Simulation summary

| Crystal | Case | Functional | Remark | Free-surface segregation energy from a substitutional site in bulk MoSi2 (negative if bound) (solute on the MoSi2 fracture surface) [eV] |
|---|---|---|---|---|
| Al in place of Si at the MoSi2(110) (tetragonal) / TiN(111) (N-terminated) coincidence interface | solute coverage 1 atom per 0.71 nm², 4:9 coincidence cell, 0.1° rotation, TiN strained 0.9% and 0.6% | r²SCAN | not checked against measurements; an idealized interface, with no sites tried inside the TiN; the fracture surfaces are metastable | -0.43 |